{"formula": "orthorhombic SrGe2", "case": "neutral Ge vacancy defect (site 2 of 3), 24-atom supercell, Ge-rich conditions", "xc": "MACE-MPA-0+D3(BJ) (machine-learned potential)", "defect formation enthalpy ΔHf [eV]": 1.12}
{"formula": "trigonal B1 Ga3 In4 Sb8", "sg": "P3m1", "xc": "r2SCAN+rVV10", "calculated VBM–CBM gap [eV]": 0.00}
{"formula": "monoclinic C3 Cr2 Hf2", "sg": "C2/m", "xc": "PET-OMat-S (machine-learned potential)", "remark": "without LO-TO splitting", "highest Γ-point phonon frequency [cm^-1]": 722}
{"formula": "hexagonal B2 Bi2 Rh6 Sn3", "sg": "P-62m", "xc": "DFT (LDA)", "mean density of states in a window of roughly ±0.4 eV centred on EF [states/eV per atom]": 0.439}
{"formula": "Sc2IrBiO8", "sg": "Cmmm", "case": "neutral Ir-on-Sc antisite, 24-atom cell", "xc": "TM", "remark": "not the ground state", "net spin magnetic moment per cell [μB]": 1.992, "largest atomic spin magnetic moment [μB]": 0.927}
{"formula": "(100)-oriented orthorhombic Au1 Fr1 Se1 surface", "sg": "Cmcm", "case": "10.9 Å slab", "xc": "sX-LDA", "conduction band minimum below the vacuum level [eV]": 2.73}
{"formula": "cubic Cl6 Fr2 Na1 Tl1", "sg": "Fm-3m", "xc": "DFT-PBEsol", "Poisson's ratio (Voigt–Reuss–Hill average)": 0.273}
{"formula": "tetragonal Ca3 La5", "sg": "P4/mmm", "case": "neutral La vacancy defect (site 1 of 3), 32-atom supercell, La-rich conditions", "xc": "DFT-PBEsol", "defect formation enthalpy ΔHf [eV]": 1.38}